GGA-PBEsol run on FePd8 (I4/mmm), neutral interstitial O atom (O(i)), 27 atoms/cell finished: maximum host-atom displacement Δr_max = 0.344 Å
GGA-PBEsol run on Ga5Al3P8 (Pmm2), neutral P interstitial, 32-atom cell finished: maximum host-atom displacement Δr_max = 1.113 Å
r²SCAN run on In2Te (P-3m1), neutral In self-interstitial (In(i)), 54 atoms/cell finished: maximum host-atom displacement Δr_max = 0.356 Å
r²SCAN run on galena (PbS) (Fm-3m), neutral interstitial Li atom (Li(i)), 32 atoms/cell finished: maximum host-atom displacement Δr_max = 0.324 Å
HSE06 run on Ga7As5Sb2 (P1), neutral interstitial O atom (O(i)), 28 atoms/cell finished: maximum host-atom displacement Δr_max = 0.546 Å
r²SCAN run on Pt8In2P (P4/mmm), neutral In interstitial, 33-atom cell finished: maximum host-atom displacement Δr_max = 0.145 Å
r²SCAN run on ZrNiSi (Pnma), neutral interstitial P atom (P(i)), 24 atoms/cell finished: maximum host-atom displacement Δr_max = 0.913 Å
r²SCAN run on HfZr2Zn3 (P4/mmm), neutral interstitial O atom (O(i)), 24 atoms/cell finished: maximum host-atom displacement Δr_max = 0.379 Å
r²SCAN run on Ga2AlAs3 (Cc), neutral Al interstitial, 48-atom cell finished: maximum host-atom displacement Δr_max = 0.145 Å
r²SCAN run on Sc2Ge2Se5 (Cm), neutral interstitial H atom (H(i)), 36 atoms/cell finished: maximum host-atom displacement Δr_max = 0.380 Å
r²SCAN run on Zr2Ti5NiSi8 (Pm), neutral O interstitial, 32-atom cell finished: maximum host-atom displacement Δr_max = 0.199 Å
r²SCAN run on Ta4SiC2 (Cmcm), neutral interstitial H atom (H(i)), 42 atoms/cell finished: maximum host-atom displacement Δr_max = 0.050 Å
r²SCAN run on SrAl (Cmcm), neutral Al vacancy (V(Al)) (10-fold site), 32 atoms/cell finished: maximum host-atom displacement Δr_max = 0.114 Å
HSE06 run on RbCa2Cl5 (Immm), neutral interstitial O atom (O(i)), 32 atoms/cell finished: maximum host-atom displacement Δr_max = 0.512 Å
r²SCAN run on Sr4MgZn3 (Pmm2), neutral Zn vacancy (V(Zn)) (7-fold site), 32 atoms/cell finished: maximum host-atom displacement Δr_max = 0.280 Å
r2SCAN+D3(BJ) run on Sn2Ge2SSe7 (Pm), neutral H interstitial, 24-atom cell finished: maximum host-atom displacement Δr_max = 0.538 Å
r2SCAN+D3(BJ) run on HfZrS2Se2 (P2/m), neutral Hf interstitial, 24-atom cell finished: maximum host-atom displacement Δr_max = 0.120 Å
r²SCAN run on In7GaAs5Sb3 (R3m), neutral As self-interstitial (As(i)), 48 atoms/cell finished: maximum host-atom displacement Δr_max = 1.843 Å
r²SCAN run on W4C3 (R-3m), neutral C interstitial, 28-atom cell finished: maximum host-atom displacement Δr_max = 0.157 Å
r²SCAN run on HfCoAl2 (P4/mmm), neutral interstitial B atom (B(i)), 32 atoms/cell finished: maximum host-atom displacement Δr_max = 0.118 Å
r²SCAN run on Sr2AgBi (Fm-3m), neutral interstitial H atom (H(i)), 32 atoms/cell finished: maximum host-atom displacement Δr_max = 0.338 Å
r2SCAN+D3(BJ) run on HfSnPt2S8 (P1), neutral Cu interstitial, 24-atom cell finished: maximum host-atom displacement Δr_max = 0.168 Å
r²SCAN run on NiAl2O4 (Imma), neutral interstitial Li atom (Li(i)), 28 atoms/cell finished: maximum host-atom displacement Δr_max = 1.252 Å
r²SCAN run on Ti2AlSn (P4/mmm), neutral interstitial C atom (C(i)), 32 atoms/cell finished: maximum host-atom displacement Δr_max = 0.061 Å
r²SCAN run on Ba2Pd6SiP (R-3m), neutral interstitial C atom (C(i)), 30 atoms/cell finished: maximum host-atom displacement Δr_max = 0.428 Å
r²SCAN run on In7GaSb8 (Pmm2), neutral interstitial H atom (H(i)), 32 atoms/cell finished: maximum host-atom displacement Δr_max = 0.526 Å
HSE06 run on CsAgSnCl6 (P312), neutral interstitial Cu atom (Cu(i)), 27 atoms/cell finished: maximum host-atom displacement Δr_max = 0.974 Å
r²SCAN run on Lu2O2Se (P6_3/mmc), neutral interstitial Cu atom (Cu(i)), 30 atoms/cell finished: maximum host-atom displacement Δr_max = 0.125 Å
r²SCAN run on MgPtSn (F-43m), neutral Mg self-interstitial (Mg(i)), 24 atoms/cell finished: maximum host-atom displacement Δr_max = 0.141 Å
r²SCAN run on Al7P6Sb (R3), neutral P self-interstitial (P(i)), 56 atoms/cell finished: maximum host-atom displacement Δr_max = 0.806 Å
HSE06 run on LaAuO3 (P21/m), neutral O vacancy (4-fold site), 30-atom cell finished: maximum host-atom displacement Δr_max = 0.340 Å
r²SCAN run on KCaAs (P4/nmm), neutral K vacancy, 24-atom cell finished: maximum host-atom displacement Δr_max = 0.130 Å